AuGeSb (space group F4̄3m) | MS2 | average DOS within approximately ±0.2 eV of the Fermi level: 0.256 states/eV per atom | average Fermi velocity: 7.705 10⁵ m/s
SiSe₂ (space group P6₃/mmc) | BEEF-vdW (remark: doubtful: it relaxed to a cell whose proportions differ from the given one's by over 8%) | average DOS within approximately ±0.2 eV of the Fermi level: 0.357 states/eV per atom | energy relative to the C2221 phase: 398.4 meV per atom
BaHfP2 (space group P4/nmm) | SOGGA | average DOS within approximately ±0.2 eV of the Fermi level: 0.080 states/eV per atom
MoMn₂ (space group C2/m) | BLYP (remark: doubtful) | average DOS within approximately ±0.2 eV of the Fermi level: 1.377 states/eV per atom | spin polarization near E_F: 8.69 % | largest atomic spin magnetic moment: 2.287 μ_B
MoHfSr₂O₆ (space group Fm3̄m), with the lattice vectors of Ba₂HfMoO₆ | r2SCAN+rVV10 (remark: doubtful: the cells may be in different spin or electronic states, so their differences needn't come from the stated change) | average DOS within approximately ±0.2 eV of the Fermi level: 0.323 states/eV per atom
CoY₃Te (space group P2₁/m) | vdW-DF-C09 | average DOS within approximately ±0.2 eV of the Fermi level: 0.751 states/eV per atom
GaPdHf (space group P6̄2m) | DFT-PBEsol (remark: doubtful) | average DOS within approximately ±0.2 eV of the Fermi level: 0.370 states/eV per atom
Al₅Co₂Ta (space group I4/mmm), at p = 3 GPa | DFT (LDA) | average DOS within approximately ±0.2 eV of the Fermi level: 0.207 states/eV per atom
Al₅Ag₄Ni (space group P3m1), under biaxial strain of -2% in the (0001) plane | DFT-PBEsol | average DOS within approximately ±0.2 eV of the Fermi level: 0.362 states/eV per atom | strain energy: 6.449 meV per atom | mean in-plane stress (negative in compression): -3.310 GPa
A15 AuZr₃ (space group Pm3̄n) | DFT (LDA) | average DOS within approximately ±0.2 eV of the Fermi level: 1.118 states/eV per atom
MnWCaP₂ (space group I4̄m2), [100] axis strained by +2%, remaining dimensions unchanged | DFT-PBEsol | average DOS within approximately ±0.2 eV of the Fermi level: 0.647 states/eV per atom | spin polarization near E_F: -3.22 % | largest atomic spin magnetic moment: 2.358 μ_B | strain energy: 3.342 meV per atom | σ (uniaxial, tension positive): 3.512 GPa
GaCuHf (space group P6̄2m) | DFT-r2SCAN | average DOS within approximately ±0.2 eV of the Fermi level: 0.256 states/eV per atom | VRH shear modulus G: 85.21 GPa | Young's modulus (Voigt–Reuss–Hill average): 213.8 GPa | second-order elastic constant C11: 251.4 GPa | second-order elastic constant C12: 81.86 GPa | second-order elastic constant C13: 106.5 GPa